First-principles data

When sodium silver gold telluride (Na2AgAuTe2) [P-6m2] is calculated with HSE06, the calculated energy gap is 0.00 eV. When molybdenum ruthenium cobalt silicide (Mo3RuCo2Si3) [P3m1] is calculated with PBEsol, the calculated energy gap is 0.00 eV. We ran HSE06 on a half-Heusler RuZrSb(110) slab (19.9 Å thick layer) and found that its calculated energy gap is 0.00 eV. When the (10-10) surface plane of hafnium vanadium nitride (Hf2VN3) [P-3m1] (10.8 Å thick layer) is calculated with optB88-vdW (remark: doubtful), the calculated energy gap is 0.00 eV. When an intermetallic SrAu2ZnGa(100) slab [I-4m2] (12.9 Å thick layer) is calculated with TASK, the calculated energy gap is 0.00 eV. We ran HSE06 on the (010) surface plane of platinum nickel silicide (PtNi3Si4) [P2_1/m] (5.1 Å thick layer) and found that its calculated energy gap is 0.00 eV. When intermetallic Ca3IrSn3 [C2/m] is calculated with PBEsol, the calculated energy gap is 0.00 eV. When Mg2OS [I-42d] is calculated with PBEsol, the calculated energy gap is 2.46 eV.